Simulation summary

PdNi (R-3m) (+1.5% biaxial strain in the (0001) plane) was studied in CHGNet 0.3.0 (machine-learned potential), where its average volume per atom equals 13.6 Å³/atom. SnSi2CGe2 (Imm2) (+4.5% shear strain between [001] and [100]) was studied in PBEsol, where its DOS within ~0.2 eV of E_F equals 0.228 states/eV per atom, its strain energy equals 5.393 meV per atom and its shear component of the stress tensor equals 2.165 GPa. Within r2SCAN, an atomically thin sheet of GaS (uniaxial ΔL/L_0 = +0.5% along the in-plane direction orthogonal to a shortest lattice vector) is found to have an IP of 6.51 eV. FeSi-type RuSi (P2_13, No. 198) (uniaxial strain ∥ [111]: +3%, transverse dimensions constant) was studied in PBE, where its wavenumber of the lowest-lying optical phonon at the Brillouin zone centre (negative if imaginary) equals 156.6 cm^-1.